Calculated properties

hexagonal GaN, point defect Ga_N, charge +1, spin 3/2, about C3v symmetry, nucleus: Ga with 4 Ga at 2.33 to 2.34 Å, part of the defect and with the most spin; r2SCAN on HSE06 geometries (remark: the isotropic part lacks core polarization; in a test radical the isotropic part was over 25% off the all-electron value); ⁶⁹Ga isotropic hyperfine coupling -127 MHz; axial hyperfine coupling constant b of ⁶⁹Ga (with A∥ = a + 2b) 0.14 MHz